DFT results

Ni3Al in Pm-3m, randomly placed Ni atoms on Al sites, 2.9 per 100 lattice sites, or 12% of the Al sites, begun with parallel moments by DFT (PBEsol) => smallest nearest-neighbour separation between aluminum atoms 3.49 Å, shortest Al–Ni distance 2.47 Å, smallest nearest-neighbour separation between nickel atoms 2.43 Å